First-principles data

Task: estimate the transition-state theory on optB88-vdW//r2SCAN+rVV10 result for tetrakis(dimethylamido)hafnium adsorbed on a full inhibitor layer of (dimethylamino)trimethylsilane (bound by SiMe3(NMe2) → SiC3H9* + C2H6N*; 1.3 per nm²), less one molecule per cell, on bare TiSi2 (C54) (001) (surface cell area 1.57 nm², p = 10 Pa) (remark: not checked against measurements; the inhibitors move aside, over an unknown barrier; the slab has a lower form; with estimated vibrations).
Answer: log10 of the equilibrium fractional coverage by the intact molecule, ignoring reactions (250 °C) 0.0

Task: estimate the transition-state theory on rev-vdW-DF2//r2SCAN+rVV10 result for tris(acetylacetonato)ruthenium adsorbed on a full inhibitor layer of acetic acid (bound by AcOH + NH2* → C2H3O2* + NH3; 4.3 per nm²), less one molecule per cell, on amorphous Si3N4 with 4.3 NH2 and 4.3 NH per 100 Å² of surface (surface cell area 1.16 nm², p = 10 Pa) (remark: not checked against measurements; one patch of a glass that a learned potential made; the slab has a lower form; with estimated vibrations).
Answer: log10 of the equilibrium fractional coverage by the intact molecule, ignoring reactions (250 °C) -6.1

Q: What does transition-state theory on optB88-vdW//r2SCAN+rVV10 give for HfCl4 adsorbed on a full inhibitor layer of bis(dimethylamino)dimethylsilane (bound by SiMe2(NMe2)2 → SiC4H12N* + C2H6N*; 1.1 per nm²) on bare TiN(100) (1.78 nm² cell, gas at 10 Pa) (remark: not checked against measurements; its electronic state is in doubt; with estimated vibrations)?
A: The log10 of the equilibrium fractional coverage by the intact molecule, ignoring reactions (250 °C) is 0.0.

Q: What does transition-state theory on ωB97M-V//r2SCAN+rVV10 give for MoO2Cl2 adsorbed on a full inhibitor layer of methanesulfonic acid (bound by MeSO3H + OH* → CH3SO3* + H2O; 3.6 per nm²) on a-Al2O3 slab with 7.2 surface OH per nm² (surface cell area 1.11 nm², p = 10 Pa) (remark: not checked against measurements; one patch of a glass that a learned potential made; the slab has a lower form; with estimated vibrations)?
A: The log10 of the equilibrium fractional coverage by the intact molecule, ignoring reactions (400 °C) is -6.9.

Task: estimate the transition-state theory on rev-vdW-DF2//r2SCAN+rVV10 result for bis(ethylbenzene)molybdenum adsorbed on amorphous SiO2 with 4.1 OH per nm² (1.45 nm² cell, gas at 10 Pa) (remark: not checked against measurements; one patch of a glass that a learned potential made; the slab has a lower form).
Answer: log10 of the equilibrium fractional coverage by the intact molecule, ignoring reactions (250 °C) -5.4

Task: estimate the transition-state theory on rev-vdW-DF2//r2SCAN+rVV10 result for MoOCl4 adsorbed on a full inhibitor layer of butylphosphonic acid (bound by BuPO3H2 → PC4H10O3* + ½ H2; 5.4 per nm²), less one molecule per cell, on W(110) (clean surface) (surface cell area 1.48 nm², p = 10 Pa) (remark: not checked against measurements; each molecule is taken to wait as the bound ion; the adsorbed precursor is ionized, so this holds only at about one per cell; the reference layer relaxed to a lower form; with estimated vibrations).
Answer: log10 of the equilibrium fractional coverage by the intact molecule, ignoring reactions (400 °C) 0.0

Task: estimate the transition-state theory on rev-vdW-DF2//r2SCAN+rVV10 result for (cyclopentadienyl)tris(dimethylamido)hafnium adsorbed on a full inhibitor layer of methanethiol (bound by MeSH → CH3S* + ½ H2; 6.1 per nm²), less one molecule per cell, on Cu(111) (clean surface) (surface cell area 1.48 nm², p = 10 Pa) (remark: not checked against measurements; with estimated vibrations).
Answer: log10 of the equilibrium fractional coverage by the intact molecule, ignoring reactions (250 °C) -8.8

Task: estimate the transition-state theory on rev-vdW-DF2//r2SCAN+rVV10 result for (1,3-cyclohexadiene)(p-cymene)ruthenium adsorbed on a full inhibitor layer of bis(dimethylamino)dimethylsilane (bound by SiMe2(NMe2)2 → SiC6H17N2* + ½ H2; 1.9 per nm²), less one molecule per cell, on Ru(0001) (clean surface) (surface cell area 1.57 nm², p = 10 Pa) (remark: not checked against measurements; it binds more strongly between the inhibitors; rates may be too high at low temperature; with estimated vibrations).
Answer: log10 of the equilibrium fractional coverage by the intact molecule, ignoring reactions (250 °C) -4.3

Task: estimate the transition-state theory on rev-vdW-DF2//r2SCAN+rVV10 result for H2 adsorbed on a full inhibitor layer of 3-hexyne (bound by hexyne + H* → C6H11*; 3.0 per nm²) on hydroxylated m-ZrO2(-111) with 4.5 bridging OH/nm² (surface cell area 1.33 nm², p = 10 Pa) (remark: r2SCAN+rVV10 missed its lab check on layers' densities and losses).
Answer: log10 of the equilibrium fractional coverage by the intact molecule, ignoring reactions (250 °C) -10.1

Q: What does transition-state theory on optB88-vdW//r2SCAN+rVV10 give for (cyclopentadienyl)tris(dimethylamido)hafnium adsorbed on a full inhibitor layer of iodoethane (bound by EtI → C2H5* + I*; 1.7 per nm²) on a-HfO2 slab with 6.7 surface OH per nm² (surface cell area 1.19 nm², p = 10 Pa) (remark: not checked against measurements; one patch of a glass that a learned potential made; with estimated vibrations)?
A: The log10 of the equilibrium fractional coverage by the intact molecule, ignoring reactions (250 °C) is -3.8.

Q: What does transition-state theory on r2SCAN+rVV10 give for MoOF4 adsorbed on a full inhibitor layer of acetylacetone (enol) (bound by Hacac → C5H7O2* + ½ H2; 3.3 per nm²), less one molecule per cell, on Mo(110) (clean surface) (surface cell area 1.54 nm², p = 10 Pa) (remark: not checked against measurements; with estimated vibrations)?
A: The log10 of the equilibrium fractional coverage by the intact molecule, ignoring reactions (400 °C) is 0.0.

Task: estimate the transition-state theory on r2SCAN+rVV10 result for H2 adsorbed on Si(100)-(2×1), with one H on each dimer atom, carrying the product of MoO2Br2 → MoOBr2(H)* + O* (with what it took from the surface in brackets) (surface cell area 1.18 nm², p = 10 Pa) (remark: not checked against measurements).
Answer: log10 of the equilibrium fractional coverage by the intact molecule, ignoring reactions (250 °C) -7.3